pre-reaction complex of the gas-phase silylation RuF5 + SiH4 → Ru(SiH3)F4 + HF, quartet electronic state by ωB97X-D3(BJ) => distance between the Ru and F atoms whose bond is broken in the reaction 1.83 Å, MBO of the Ru–F bond that breaks in the reaction 0.88, distance between the H and Si atoms whose bond is broken in the reaction 1.55 Å, MBO of the H–Si bond that breaks in the reaction 0.57, r_Ru–Si (bond formed during the reaction) 3.02 Å, Mayer bond order of the new Ru–Si bond made by the reaction 0.22
the transition state of the gas-phase protolysis RuOF4 + HCl → RuOClF3 + HF, singlet path by ωB97X-D3(BJ) => Ru-F distance (breaking bond) 1.98 Å, Ru-F Mayer bond order (breaking bond) 0.56, H-Cl distance (breaking bond) 1.40 Å, H-Cl Mayer bond order (breaking bond) 0.69, Ru-Cl distance (forming bond) 2.52 Å, Mayer bond order between the bond-forming Ru and Cl atoms 0.59
product complex in the RuF4 + SiCl3F abstraction channel of the gas-phase RuF5 + SiCl3 reaction, quintet by ωB97X-D3(BJ) => distance between the Ru and F atoms whose bond is broken in the reaction 4.04 Å, MBO of the Ru–F bond that breaks in the reaction 0.00, r_Si–F (bond formed during the reaction) 1.57 Å, Mayer bond order of the new Si–F bond made by the reaction 1.23
gaseous RuF2, name: ruthenium difluoride by ωB97X-D3(BJ) => Ru–F distance (center to ligand) 1.877 Å, bond angle ∠(F–Ru–F) 180 degrees
gas-phase TS for protolytic formation of Ru(NH2NH)F4 from RuF5 and N2H4 with release of HF, quartet path by ωB97X-D3(BJ) => Ru-F distance (breaking bond) 2.11 Å, Ru-F Mayer bond order (breaking bond) 0.35, H-N distance (breaking bond) 1.40 Å, H-N Mayer bond order (breaking bond) 0.30, Ru-N distance (forming bond) 2.82 Å, Mayer bond order between the bond-forming Ru and N atoms 0.13